Simulation summary

pristine β-Si3N4(0001), C atom (bonded to H and 2 C, and to Si of the surface) of intact adsorbed hexafluoroacetylacetone (enol), coverage 0.67 per nm² by r2SCAN+rVV10 (remark: the surface is metastable, as it has a lower form; at best metastable, as a reacted form is lower) -> C-H bond distance 1.09 Å, smallest bonded C–C distance 1.56 Å, C-C bond length (max) 1.57 Å, length of the C-Si bond to the substrate 1.89 Å, z coordinate relative to the highest non-hydrogen atom of the slab without adsorbate 1.1 Å